DFT results

- La7Rh3 (space group P63mc): r²SCAN spectral extent of optical hyperbolicity 0.00 eV, mean imaginary dielectric constant ε₂ due to interband transitions at wavelengths of 800 to 2500 nm 49
- paralaurionite (lead hydroxide chloride): r2SCAN+rVV10 electric field gradient (EFG) Vzz at lead nuclei 14.9 ×10²¹ V/m², η of the EFG at Pb 0.84, electric field gradient (EFG) Vzz at oxygen nuclei 10.4 ×10²¹ V/m², η of the EFG at O 0.06, magnitude of the O quadrupole coupling constant 6.42 MHz, highest O NQR frequency 1.93 MHz
- SmZn3P3 (space group P63/mmc): r²SCAN energy separation between the two highest valence bands 0.00 eV
- V₁₁Ru (space group Immm): r²SCAN reflectance at 450 nm 53 %, reflectance at 550 nm 58 %, reflectance at 633 nm 57 %, reflectance at 650 nm 57 %